First-principles data

Crystal	System	Theory	Remark	Result
HF + TiF3(OSi(OH)3) → Si(OH)4 + TiF4 (in water)	1 M in pure H2O, no dissociation, no explicit solvent waters	ωB97M-V/C-PCM//B3LYP-D4	checked against only a few measurements	Gibbs energy of reaction at 25 °C -19.6 kJ/mol
aqueous-phase process H3PO4 + TiF3(NH2) → NH3 + TiF3(OP(O)(OH)2)	1 M in pure H2O, no dissociation, no explicit solvent waters	ωB97M-V/C-PCM//B3LYP-D4	checked against only a few measurements	Gibbs energy of reaction at 25 °C -37.9 kJ/mol
aqueous reaction Si(OH)2(OSiH3)(CH2CH2CH2NH2) + H3PO4 → Si(OH)2(OP(O)(OH)2)(CH2CH2CH2NH2) + SiH3(OH)	1 M in pure H2O, no dissociation, no explicit solvent waters	ωB97M-V/SMD//B3LYP-D4	checked against only a few measurements	Gibbs energy of reaction at 25 °C -47.0 kJ/mol; electronic energy of reaction -62.2 kJ/mol
aqueous process yielding SnF3(OP(O)(OH)2) + Sn(OH)4 from H3PO4 + Sn(OH)3(OSnF3)	1 M in pure H2O, no dissociation, no explicit solvent waters	LC-ωPBE-D3(BJ)/SMD//B3LYP-D4	checked against only a few measurements	Gibbs energy of reaction at 25 °C 8.9 kJ/mol
formation of CH3F and SiF4 from HF and SiF3(CH2F) in aqueous solution	1 M in pure H2O, no dissociation, no explicit solvent waters	LC-ωPBE-D3(BJ)/SMD//B3LYP-D4	checked against only a few measurements; the continuum hydrates HF too weakly	Gibbs energy of reaction at 25 °C -127.6 kJ/mol
formation of SiH(OH)(CH3)2 and H2O from SiH2(CH3)2 and H2O2 in aqueous solution	1 M in pure H2O, no dissociation, no explicit solvent waters	ωB97M-V/C-PCM//B3LYP-D4	checked against only a few measurements	Gibbs energy of reaction at 25 °C -427.7 kJ/mol
aqueous process that converts HF + In(OH)2(NHInF2(H2O))(H2O) to In(OH)2(NH2)(H2O) + InF3(H2O)	1 M in pure H2O, no dissociation, no explicit solvent waters	r2SCAN-D4/SMD//B3LYP-D4	checked against only a few measurements; the continuum hydrates HF too weakly	Gibbs energy of reaction at 25 °C -21.6 kJ/mol
reaction H3PO4 + Mo(O)2(OH)(NHMo(O)2(OH)) → P(O)(OH)2(OMo(O)2(OH)) + Mo(O)2(OH)(NH2) in aqueous solution	1 M in pure H2O, no dissociation, no explicit solvent waters	ωB97M-V/SMD//B3LYP-D4	checked against only a few measurements	Gibbs energy of reaction at 25 °C -55.5 kJ/mol; electronic energy of reaction -63.3 kJ/mol
formation of HCl and Ge(OH)3(OGeH3) from HOCl and Ge(OH)3(GeH3) in aqueous solution	1 M in pure H2O, no dissociation, no explicit solvent waters	LC-ωPBE-D3(BJ)/SMD//B3LYP-D4	checked against only a few measurements	Gibbs energy of reaction at 25 °C -284.2 kJ/mol
formation of NH3 and ZrF3Cl from HCl and ZrF3(NH2) in aqueous solution	1 M in pure H2O, no dissociation, no explicit solvent waters	r2SCAN-D4/SMD//B3LYP-D4	checked against only a few measurements	Gibbs energy of reaction at 25 °C -90.4 kJ/mol
the aqueous reaction H2O2 + ZrF3(OSi(OH)3) → ZrF3(OOH) + Si(OH)4	undissociated molecules at 1 mol/L in pure water, no explicit solvent	PBE0-D3(BJ)/SMD//B3LYP-D4	checked against only a few measurements	Gibbs energy of reaction at 25 °C 4.2 kJ/mol
aqueous reaction NH2OH + H16OSi10 (SMILES O[Si]12[SiH2][SiH]3[SiH2][SiH]([SiH2][SiH]([SiH2]3)[SiH2]1)[SiH2]2) → H19NO2Si10 (SMILES NO[Si]1(O)[SiH2][SiH]2[SiH2][SiH]([SiH3])[SiH2][SiH]([SiH2]2)[SiH2]1)	1 M in pure H2O, no dissociation, no explicit solvent waters	ωB97M-V/SMD//B3LYP-D4	checked against only a few measurements	Gibbs energy of reaction at 25 °C -50.4 kJ/mol; electronic energy of reaction -85.5 kJ/mol
the aqueous reaction H2O + Al(OH)2(OAlCl2(H2O))(H2O) → AlCl2(OH)(H2O) + Al(OH)3(H2O)	undissociated molecules at 1 mol/L in pure water, no explicit solvent	r2SCAN-D4/SMD//B3LYP-D4	checked against only a few measurements	Gibbs energy of reaction at 25 °C 43.0 kJ/mol
aqueous reaction H15FSi10 (SMILES F[SiH]1[SiH]2[SiH2][SiH]3[SiH2][SiH]([SiH2]2)[SiH2][SiH]1[SiH2]3) + NH2OH → H18FNOSi10 (SMILES NO[SiH](F)[SiH]1[SiH2][SiH]2[SiH2][SiH2][SiH2][SiH]([SiH2]2)[SiH2]1)	1 M in pure H2O, no dissociation, no explicit solvent waters	ωB97M-V/SMD//B3LYP-D4	checked against only a few measurements	Gibbs energy of reaction at 25 °C -57.5 kJ/mol; electronic energy of reaction -97.1 kJ/mol
aqueous reaction CH3C(O)OOH + H10Si5 (SMILES [SiH2]1[SiH2][SiH2][SiH2][SiH2]1) → CH3COOH + H10OSi5 (SMILES O1[SiH2][SiH2][SiH2][SiH2][SiH2]1)	1 M in pure H2O, no dissociation, no explicit solvent waters	LC-ωPBE-D3(BJ)/SMD//B3LYP-D4	checked against only a few measurements	Gibbs energy of reaction at 25 °C -482.3 kJ/mol
the aqueous reaction HCl + Ge(OH)2(GeH3)(OGeH3) → GeH3(OH) + GeCl(OH)2(GeH3)	undissociated molecules at 1 mol/L in pure water, no explicit solvent	ωB97M-V/C-PCM//B3LYP-D4	checked against only a few measurements	Gibbs energy of reaction at 25 °C -33.8 kJ/mol
the aqueous reaction H2O2 + Al(OH)2(NHAlCl2(H2O))(H2O) → AlCl2(OOH)(H2O) + Al(OH)2(NH2)(H2O)	undissociated molecules at 1 mol/L in pure water, no explicit solvent	LC-ωPBE-D3(BJ)/SMD//B3LYP-D4	checked against only a few measurements	Gibbs energy of reaction at 25 °C -1.7 kJ/mol
the aqueous reaction H2O2 + SiH2(OH)(GeH3) → H2O + SiH(OH)2(GeH3)	undissociated molecules at 1 mol/L in pure water, no explicit solvent	DLPNO-CCSD(T)/CBS//B3LYP-D4 plus ωB97M-V/SMD solvation	checked against only a few measurements	Gibbs energy of reaction at 25 °C -449.3 kJ/mol
the aqueous reaction H3PO4 + SiH(OH)(GeH3)2 → H2O + P(O)(OH)2(OSiH(GeH3)2)	undissociated molecules at 1 mol/L in pure water, no explicit solvent	DLPNO-CCSD(T)/CBS//B3LYP-D4 plus ωB97M-V/SMD solvation	checked against only a few measurements	Gibbs energy of reaction at 25 °C 1.6 kJ/mol
aqueous-phase process Si(CH3)3(NHSiF3) + H3PO4 → Si(CH3)3(NH2) + SiF3(OP(O)(OH)2)	1 M in pure H2O, no dissociation, no explicit solvent waters	ωB97M-V/SMD//B3LYP-D4	checked against only a few measurements	Gibbs energy of reaction at 25 °C 5.7 kJ/mol; electronic energy of reaction 7.8 kJ/mol
aqueous reaction HF + H16GeOSi9 (SMILES [OH][Ge]12[SiH2][SiH]3[SiH2][SiH]([SiH2][SiH]([SiH2]3)[SiH2]1)[SiH2]2) → H17FGeOSi9 (SMILES [OH][Ge]1([F])[SiH2][SiH]2[SiH2][SiH]([SiH3])[SiH2][SiH]([SiH2]2)[SiH2]1)	1 M in pure H2O, no dissociation, no explicit solvent waters	r2SCAN-D4/SMD//B3LYP-D4	checked against only a few measurements; the continuum hydrates HF too weakly	Gibbs energy of reaction at 25 °C -16.4 kJ/mol
H2O2 + SnF3(OSi(OH)3) → SnF3(OOH) + Si(OH)4 (in water)	1 M in pure H2O, no dissociation, no explicit solvent waters	LC-ωPBE-D3(BJ)/SMD//B3LYP-D4	checked against only a few measurements	Gibbs energy of reaction at 25 °C 25.6 kJ/mol
aqueous-solution reaction H2O2 + Si(OH)3(SiH(SiH3)2) ⇌ H2O + Si(OH)3(OSiH(SiH3)2), read left to right	1 M in pure H2O, no dissociation, no explicit solvent waters	DLPNO-CCSD(T)/CBS//B3LYP-D4 plus ωB97M-V/SMD solvation	checked against only a few measurements	Gibbs energy of reaction at 25 °C -529.1 kJ/mol
formation of NH3 and Si(OH)(NH2)2(OOH) from Si(OH)(NH2)3 and H2O2 in aqueous solution	1 M in pure H2O, no dissociation, no explicit solvent waters	LC-ωPBE-D3(BJ)/SMD//B3LYP-D4	checked against only a few measurements	Gibbs energy of reaction at 25 °C -28.3 kJ/mol